First-principles data

formula; symmetry; case; method; remark; theoretical energy of the lowest unoccupied state relative to the highest occupied state [eV]
Cu2CoSnS4; I-42m; neutral Co-on-Cu antisite, 32-atom cell; DFT (r2SCAN); doubtful: the moment doesn't fit the electron count, so bands are partly filled on this k-mesh; 0.000
enargite-type copper selenophosphate; -; neutral phosphorus vacancy, 32 atoms/cell; DFT-PBE; -; 0.000
SnPb2Se3; No. 2; indium-on-tin substitution, on 1 of 4 sublattice sites; RPBE; -; 0.000
NiCrO4; Cmcm; Nb substituting for Cr, 25% Nb; WC; -; 0.022